Q: What does optB88-vdW//rev-vdW-DF2 give for V3B2 (vanadium boride) (space group P4/mbm, tetragonal) (remark: not checked against measurements)?
A: The formation free energy at 200 °C including harmonic vibrational contributions is -0.671 eV/atom, the formation free energy at 300 °C including harmonic vibrational contributions is -0.663 eV/atom and the formation free energy at 400 °C including harmonic vibrational contributions is -0.656 eV/atom.